{"formula": "Ni2Si", "sg": "Pnma", "case": "In migration by the interstitial mechanism, axes b < a < c", "xc": "optB86b-vdW on r2SCAN geometries", "remark": "not checked against measurements", "migration barrier Em (∥ [010]) [eV]": 1.68, "migration barrier in all three dimensions [eV]": 1.82, "formation energy of the highest transition state for In migration, referenced to bulk In [eV]": 6.52}
{"formula": "diffusion of the interstitial N in bulk RuAl", "xc": "GGA-PBEsol", "remark": "the same calculation in r2SCAN missed its lab check", "diffusion barrier [eV]": 1.80}
{"formula": "TiRu", "sg": "Pm-3m, no. 221", "case": "vacancy-mediated Re diffusion, substitutional on the Ru site, paired with V_Ru", "xc": "RPBE on r2SCAN geometries", "remark": "not checked against measurements; activation energies built on it missed their lab check", "migration barrier in all three dimensions [eV]": 4.27, "highest saddle-point energy for solute jumps, relative to the most stable solute–vacancy pair [eV]": 4.27}
{"formula": "HfB2", "sg": "P6/mmm, no. 191", "case": "vacancy-mediated Sn diffusion, substitutional on the Hf site, paired with V_Hf", "xc": "r²SCAN", "remark": "not checked against measurements; an upper bound; activation energies built on it missed their lab check", "migration energy in the (001) plane [eV]": 5.63, "upper bound on the 3D migration barrier [eV]": 9.28, "highest saddle-point energy for solute jumps, relative to the most stable solute–vacancy pair [eV]": 0.68}
{"formula": "O-vacancy diffusion along the (120) twin boundary in m-HfO2", "case": "q = +2", "xc": "HSE", "remark": "the same calculation in r2SCAN missed its lab check; no finite-size charge correction", "ΔEm ([001]) [eV]": 0.85, "Ea for in-plane migration perpendicular to [001] [eV]": 1.16, "lowest activation energy for migration along the boundary minus that in the bulk [eV]": 0.01}
{"formula": "TaTiN2", "sg": "I41/amd, no. 141", "case": "vacancy-mediated Si diffusion, ordered compound, not a random alloy, X_N–V_N pair (X = migrating atom)", "xc": "PBEsol on r2SCAN geometries", "remark": "not checked against measurements; activation energies built on it missed their lab check", "migration energy in the (001) plane [eV]": 2.69, "upper bound on the 3D migration barrier [eV]": 2.73, "highest saddle-point energy for solute jumps, relative to the most stable solute–vacancy pair [eV]": 2.69}
{"formula": "Nb4N3", "sg": "I4/mmm", "case": "Ni migration by the vacancy mechanism, on Nb's site, paired with a vacancy of Nb", "xc": "optB86b-vdW on r2SCAN geometries", "remark": "not checked against measurements; a lower path may be missing; activation energies built on it missed their lab check", "migration energy in the (001) plane [eV]": 3.38, "upper bound on the 3D migration barrier [eV]": 3.38, "highest saddle-point energy for solute jumps, relative to the most stable solute–vacancy pair [eV]": 0.62}
{"formula": "diffusion of the pair of substitutional Al and a vacancy on Si sites along the (103)[010] symmetric tilt grain boundary in C11b WSi2", "xc": "RPBE", "remark": "not checked against measurements", "ΔEm ([010]) [eV]": 1.52, "ΔEm ([-301]) [eV]": 2.24, "lowest activation energy for migration along the boundary minus that in the bulk [eV]": 0.90, "migration barrier in the easiest direction minus the bulk's, plus the segregation energy [eV]": -0.35}
{"formula": "Re", "sg": "P63/mmc", "case": "La migration by the vacancy mechanism, on Re's site, paired with a vacancy of Re", "xc": "r²SCAN", "remark": "not checked against measurements", "migration barrier in all three dimensions [eV]": 2.66, "highest saddle-point energy for solute jumps, relative to the most stable solute–vacancy pair [eV]": 2.66}
{"formula": "TaC", "sg": "Fm-3m, no. 225", "case": "interstitial Na (Na(i)) diffusion", "xc": "RPBE on r2SCAN geometries", "remark": "not checked against measurements", "migration barrier in all three dimensions [eV]": 0.84, "formation energy of the highest transition state for Na migration, referenced to bulk Na [eV]": 12.06}
{"formula": "Al", "sg": "Fm-3m, no. 225", "case": "vacancy-mediated Ca diffusion, substitutional on the Al site, paired with V_Al", "xc": "optB86b-vdW on r2SCAN geometries", "remark": "not checked against measurements", "migration barrier in all three dimensions [eV]": 0.51, "highest saddle-point energy for solute jumps, relative to the most stable solute–vacancy pair [eV]": 0.16, "vacancy–solute binding energy, positive for attraction [eV]": 0.17}
{"formula": "Mo3Si", "sg": "Pm-3n", "case": "Ga migration by the interstitial mechanism", "xc": "RPBE on r2SCAN geometries", "remark": "not checked against measurements", "migration barrier in all three dimensions [eV]": 1.16, "formation energy of the highest transition state for Ga migration, referenced to bulk Ga [eV]": 7.05}
{"formula": "diffusion of the Cu vacancy in bulk θ-CuAl2", "xc": "rev-vdW-DF2", "remark": "the same calculation in r2SCAN missed its lab check", "diffusion barrier [eV]": 0.69}
{"formula": "NbN", "sg": "P-6m2, no. 187", "case": "interstitial Ir (Ir(i)) diffusion", "xc": "r²SCAN", "remark": "not checked against measurements", "migration energy in the (001) plane [eV]": 2.00, "upper bound on the 3D migration barrier [eV]": 2.99, "formation energy of the highest transition state for Ir migration, referenced to bulk Ir [eV]": 13.22}
{"formula": "MoC", "sg": "P-6m2", "case": "In migration by the vacancy mechanism, on Mo's site, paired with a vacancy of Mo", "xc": "optB86b-vdW on r2SCAN geometries", "remark": "not checked against measurements; activation energies built on it missed their lab check", "migration energy in the (001) plane [eV]": 3.75, "upper bound on the 3D migration barrier [eV]": 3.85, "highest saddle-point energy for solute jumps, relative to the most stable solute–vacancy pair [eV]": 1.89}
{"formula": "ZrC", "sg": "Fm-3m", "case": "Hf migration by the vacancy mechanism, on Zr's site, paired with a vacancy of Zr", "xc": "PBEsol on r2SCAN geometries", "remark": "not checked against measurements; a lower resting form isn't counted; a lower path may be missing; activation energies built on it missed their lab check", "migration barrier in all three dimensions [eV]": 4.98, "highest saddle-point energy for solute jumps, relative to the most stable solute–vacancy pair [eV]": 4.98}
{"formula": "AlIr", "sg": "Pm-3m, no. 221", "case": "vacancy-mediated Bi diffusion, substitutional on the Al site, paired with V_Al", "xc": "RPBE on r2SCAN geometries", "remark": "not checked against measurements; an upper bound; activation energies built on it missed their lab check", "migration barrier in all three dimensions [eV]": 1.80, "highest saddle-point energy for solute jumps, relative to the most stable solute–vacancy pair [eV]": 0.99}
{"formula": "MoP", "sg": "P-6m2, no. 187", "case": "vacancy-mediated K diffusion, substitutional on the Mo site, paired with V_Mo", "xc": "RPBE on r2SCAN geometries", "remark": "not checked against measurements; a structure wasn't relaxed in its final electronic state; an upper bound; activation energies built on it missed their lab check", "migration energy in the (001) plane [eV]": 3.72, "upper bound on the 3D migration barrier [eV]": 5.13, "highest saddle-point energy for solute jumps, relative to the most stable solute–vacancy pair [eV]": 0.58}
{"formula": "NbB2", "sg": "P6/mmm, no. 191", "case": "vacancy-mediated Pt diffusion, substitutional on the Nb site, paired with V_Nb", "xc": "r²SCAN", "remark": "not checked against measurements; the ideal crystal is unstable in this method; activation energies built on it missed their lab check", "migration energy in the (001) plane [eV]": 5.00, "upper bound on the 3D migration barrier [eV]": 7.65, "highest saddle-point energy for solute jumps, relative to the most stable solute–vacancy pair [eV]": 0.48}
{"formula": "IrSi", "sg": "Pnma, no. 62", "case": "vacancy-mediated La diffusion, at a Si lattice site with a paired Si vacancy, cell axes ordered b < a < c", "xc": "r²SCAN", "remark": "not checked against measurements; an upper bound; activation energies built on it missed their lab check", "migration barrier Em (∥ [010]) [eV]": 2.31, "upper-bound migration barrier for diffusion in the (001) plane [eV]": 3.15, "upper bound on the 3D migration barrier [eV]": 3.24}
{"formula": "NiSi2", "sg": "Fm-3m", "case": "Be migration by the vacancy mechanism, on Si's site, paired with a vacancy of Si", "xc": "RPBE on r2SCAN geometries", "remark": "not checked against measurements; an upper bound; activation energies built on it missed their lab check", "migration barrier in all three dimensions [eV]": 1.34, "highest saddle-point energy for solute jumps, relative to the most stable solute–vacancy pair [eV]": 1.26}
{"formula": "Ti3SiC2", "sg": "P63/mmc", "case": "Y migration by the vacancy mechanism, on Si's site, paired with a vacancy of Si", "xc": "r²SCAN", "remark": "not checked against measurements; activation energies built on it missed their lab check", "migration energy in the (001) plane [eV]": 1.00, "highest saddle-point energy for solute jumps, relative to the most stable solute–vacancy pair [eV]": 1.00}
{"formula": "Mo2C", "sg": "Pbcn, no. 60", "case": "vacancy-mediated Na diffusion, on the Mo site, paired with a V_Mo, axes a < c < b", "xc": "optB86b-vdW on r2SCAN geometries", "remark": "not checked against measurements; activation energies built on it missed their lab check", "migration barrier Em (∥ [20-1]) [eV]": 3.46, "upper bound on the 3D migration barrier [eV]": 3.47, "highest saddle-point energy for solute jumps, relative to the most stable solute–vacancy pair [eV]": 3.35}
{"formula": "zinc-blende BAs", "case": "interstitial Co (Co(i)) diffusion, path: the lowest for long-range travel, charge +1", "xc": "GGA-PBEsol", "remark": "not checked against measurements", "activation energy for migration [eV]": 1.77, "migration volume ΔVm = ∂Em/∂P [Å³]": 3.3, "rate of change of the diffusion barrier with equibiaxial tensile strain in the (001) plane, lowest value over orientations [meV/%]": -68, "dE_m/dε for in-plane biaxial strain, (001) plane (ε > 0 in tension, max. over orientations) [meV/%]": -31, "smallest signed change in migration barrier per unit tensile strain over all orientations, uniaxial stress along [110] [meV/%]": -42, "max. dE_m/dε over orientations (uniaxial stress ∥ [110], tensile ε > 0) [meV/%]": 12}